Calculated properties

Formula	Space group	System	Functional	net magnetic moment μ [μ_B/atom]
Ti$_{3}$Ru$_{2}$Al$_{3}$	No. 25	uniaxial strain ∥ [100]: +1.6%, transverse dimensions constant	DFT-PBEsol	0.07